{"compound": "one additional F atom incorporated in an amorphous Hf41Si11N48 matrix", "system": "in one cell, at the most stable site, with nearby atoms Hf 2.08, Hf 2.17, N 2.58 Å away", "method": "r²SCAN", "remark": "a learned potential made the glass", "Bader charge of F [e]": -0.81, "rough partial volume of F [Å³]": 10.8, "largest displacement of a host atom (one of N) [Å]": 0.75}